Computed values

- γ-TiCu (space group P4/nmm), (110) surface: DFT-r2SCAN vacuum work function 4.46 eV
- CuGe2As3 (space group Cc): r2SCAN+rVV10 bulk modulus B 75 GPa